Computed values

compound	space group	functional	average net Bader charge per Li atom [e]	average net Bader charge per Mg atom [e]	average net Bader charge per Pd atom [e]	average net Bader charge per Zn atom [e]	average net Bader charge per Ga atom [e]
Li2MgPd2ZnGa2	P-4m2	r2SCAN meta-GGA	0.84	1.54	-1.44	0.12	-0.23